rev-vdW-DF2 predicts that the band of the O-H stretch of weakly hydrogen-bonded OH bonded to Hf and Si (one mode per cell) at the reacting site after the step O-H* + O-Hf(OH)3* → (O)2Hf(OH)2* + H2O (earlier: HfCl4 binds at O-H and loses Cl as HCl, then H2O replaces the grafted group's Cl with OH, releasing HCl (three times)) on a-SiO2 with 4.1 surface OH sites per nm² (1.5 nm² surface cell) (remark: such values missed their lab check in r2SCAN+rVV10; one small patch, and a learned potential made the glass; the product may have lower forms) has a harmonic wavenumber of 3569 1/cm.